DFT results

Calculations on the Cu₂ZnIn₂S₅(0 1 1) surface (space group C222₁) (slab: large) with the study of adsorption in HSE06+D4 (starting from r2SCAN+rVV10's structures) yield a CO adsorption energy (HSE06+D4) of -0.63 eV.

Calculations on SrCuP (space group P6₃/mmc) with HSE06 yield a computed band gap of 0.56 eV.

Calculations on In₁₁CrMo₁₂O₄₈ (space group Cmmm) with r2SCAN+U yield a cell volume per atom of 11.9 Å^3/atom.

Calculations on Mg₇Sc₁₆VO₃₂ (space group P-43m) with r2SCAN0 yield a cell volume per atom of 11.9 Å^3/atom.

With HSE06, we obtain for Mg₂Al₂Te₂Se₃ (space group P-3m1) a computed minimum direct band gap of 2.97 eV.

With evGW0, we obtain for Pb₉TiO₁₁ (space group P4) a computed band gap of 2.82 eV.

With r2SCAN+rVV10, we obtain for CsAg₂BiS₃ (space group P2₁/c) a crystal density of 5.92 g/cm³, a decomposition energy ΔEd (compound minus competing phases) of -1 meV atom⁻¹ and an energy of cohesion of 3.29 eV per atom.

Calculations on the Mo₃Ir₅(0 1 1) surface (space group Amm2) with r²SCAN yield a specific surface energy of 3.07 J/m^2.

With r2SCAN+rVV10, we obtain for the ScInTe₃(0 1 0) surface (space group Cmc2₁) a VBM depth below vacuum of 5.46 eV.

With r²SCAN, we obtain for LaPt₃As (space group P4/nmm) a formation energy of -1.00 eV per atom.

Calculations on MnB₁₁S₁₂O₅₄ (space group P1) with HSE06 yield a computed band gap of 3.44 eV.

Calculations on the BaAgInSn₂(1 0 0) surface (space group I4mm) with r2SCAN+rVV10 yield an E_vac − EF of 3.74 eV.

With r²SCAN, we obtain for dehydrated natrolite (Na₂Al₂Si₃O₁₀) (space group C2) a bulk modulus of 44 GPa.

With r²SCAN, we obtain for the Ti₂Sn₃O₁₀(0 1 0) surface (space group Cmm2) an E_ads(H) on an anion of -1.07 eV.

With r²SCAN, we obtain for the HfN(10-10) surface (space group P6₃/mmc) (remark: on (10−10), next to Hf) a r2SCAN activation energy for dissociation of adsorbed H₂O of 0.22 eV, a TS energy for H₂O bond scission calculated with the r2SCAN meta-GGA of -0.645 eV and a r²SCAN co-adsorption energy of adjacent H₂O fragments of -4.11 eV.

Calculations on W₂As₃ (space group C2/m) with r²SCAN yield a formation energy of -0.10 eV per atom.